Computed values

[r²SCAN-L] Sc2Ag3Ga2 (C2/m): density of states within about 0.4 eV of the Fermi level = 0.543 states/eV per atom
[mBEEF] infinite-layer SrCuO2, Sb_Cu center, 25% Sb-doped (remark: doubtful: the average over energy may be far from the value at the Fermi level itself, and can even change the other way): density of states within about 0.4 eV of the Fermi level = 0.166 states/eV per atom
[WC] Hf2CSe MAX phase: density of states within about 0.4 eV of the Fermi level = 0.215 states/eV per atom
[HSE06] TaFeAs (Pnma): density of states within about 0.4 eV of the Fermi level = 0.232 states/eV per atom
[r²SCAN+SOC] Ca2HfIr3 (P63/mmc): density of states within about 0.4 eV of the Fermi level = 0.649 states/eV per atom
[AM05] MnRuRhGe (F-43m): density of states within about 0.4 eV of the Fermi level = 0.551 states/eV per atom, spin polarisation near the Fermi level = 85.00 %, largest spin moment on one atom = 3.318 μB
[HISS] Mg3La3Ir2Au (P31m), neutral Mg_i center, supercell size: 27 atoms: density of states within about 0.4 eV of the Fermi level = 0.503 states/eV per atom
[HISS] YZr2Pt9 (P4/mmm), Nb_Zr center, 1 out of 4: density of states within about 0.4 eV of the Fermi level = 0.164 states/eV per atom
[HSE06] SrPd2GeP (I4mm), Cd_Pd center, 1 out of 10: density of states within about 0.4 eV of the Fermi level = 0.315 states/eV per atom
[PBEsol] LaRh6Si4 (P-6m2), Ga_Si center (8-fold site), 1 out of 12: density of states within about 0.4 eV of the Fermi level = 0.371 states/eV per atom
[PBEsol] SrCa2In2Ge (Cmcm), neutral V_In center, supercell size: 36 atoms: density of states within about 0.4 eV of the Fermi level = 0.535 states/eV per atom
[mBEEF] Ti2Ir2In (P4/mbm), neutral In-on-Ir antisite, 40-atom cell: density of states within about 0.4 eV of the Fermi level = 0.533 states/eV per atom
[r2SCAN] Ta4AuC2As (P-6m2): density of states within about 0.4 eV of the Fermi level = 0.341 states/eV per atom
[SOGGA] BaMg2Ga6 (Immm), K_Ba center, 1 out of 4: density of states within about 0.4 eV of the Fermi level = 0.338 states/eV per atom
[HSE06] Hf2Mo3Ge4 (P21/c), Ga substituting for Ge (next to 1 Ge, 3 Hf and 5 Mo), 1 in 16: density of states within about 0.4 eV of the Fermi level = 0.474 states/eV per atom
[LDA] Zr3RuRh2 (P-3m1): density of states within about 0.4 eV of the Fermi level = 0.879 states/eV per atom